Calculated properties

[PBEsol] cubic ZnMg3Si2 (space group Pn-3m): aggregate compressional wave velocity VP = 6.394 km s⁻¹, aggregate shear-wave velocity VS = 3.753 km s⁻¹, elastic-constant Debye temperature TD = 457.0 K
[HSE06] YZrAs (space group P4/nmm): enthalpy of formation = -1.15 eV per atom
[vdW-DF2] triclinic GaAlNb5Ta3Ge2 (space group P1): theoretical VBM–CBM gap = 0.00 eV
[r2SCAN] orthorhombic Y2Zn3MgSi4 (space group Fmmm): enthalpy of formation = -0.37 eV per atom
[r2SCAN+SOC] hexagonal SnMo4PN2 (space group P-6m2): average DOS within approximately ±0.2 eV of the Fermi level = 0.394 states/eV per atom
[HSE06] hexagonal Al6Zr2Y (space group P6/mmm): bulk elastic modulus = 103 GPa
[HSE03] FePt2Ni (space group P4/mmm), +1% biaxial strain in the (001) plane: theoretical VBM–CBM gap = 0.00 eV
[r2SCAN] monoclinic LiHSe (space group Cc), -1.6% uniaxial strain along [001]: E_strain = 0.375 meV per atom, uniaxial stress (+ tensile, − compressive) = -0.413 GPa